DFT results

Compound & System & Functional & Remark & Mean length of the stretching bonds [Å] & Cartesian force constant between the bond's two atoms (along the bond) [eV/Å²] & Hydrogen-bond length from H to O [Å] \\
\hline
SiO$_{2}$ (amorphous, surface OH: 4.1 nm⁻²) & band of the O-H stretch of hydrogen-bonded OH bonded to Si (one mode per cell) at the reacting site after the step O-H* + O-MoOCl3* → (O)2MoOCl2* + HCl (earlier: MoOCl4 binds at O-H and loses Cl as HCl), supercell cross-section 1.5 nm² & r²SCAN+rVV10 & one small patch, and a learned potential made the glass; the product may have lower forms & 0.973 & 43.7 & 1.77 \\